Simulation summary

crystal; symmetry; system; functional; calculated E_gap [eV]
GaInPAs; Pmm2; under an applied pressure of 1 GPa; HSE06; 1.2
NaGeP; P63mc; -; WC; 0.5
cesium strontium bismuth oxide CsSr2BiO5; Immm; -; evGW0@r2SCAN; 3.4
Si13C; Imm2; under an applied pressure of 10 GPa; SCAN; 0.0